First-principles data

Calculations on W$_3$CrPt$_8$ [No. 65] with r²SCAN yield a formation energy from the elements of -0.34 eV per atom.